Simulation summary

Ba1 Ca1 Co1 N2 (space group C2/m), (100) surface, N-terminated, with Ba beneath, from the bulk band edges
functional: HSE06
remark: The ionisation energy lies outside the usual range, so it may be wrong
electron affinity: 0.93 eV

As1 Cd1 P1 Sn1 (space group I2$_{1}$2$_{1}$2$_{1}$), Al dopant on a Sn site
functional: HSE06
transition level above valence band (0/-1): 0.03 eV
transition level below conduction band (0/-1): 0.72 eV